Simulation summary

SrIrCu₃ (Cmcm, No. 63)
functional: r2SCAN
DOS at E_F with SOC: 0.43 per eV per atom

Sn₄SbSe₃ (I4/mmm, No. 139)
functional: r2SCAN+rVV10
DOS at E_F with SOC: 0.32 per eV per atom

MgIrGe (Pnma)
functional: r2SCAN
DOS at E_F with SOC: 0.37 per eV per atom

NaCuIrBr₆ (P-31c, No. 163)
functional: r2SCAN+rVV10
DOS at E_F with SOC: 0.84 per eV per atom